SevenNet-l3i5 (machine-learned potential) run on NaCl-type gadolinium monosulfide, (1 1 0) slab, 5.9 Å thin film (remark: not the ground state) finished: surface energy σ = 1.00 J/m^2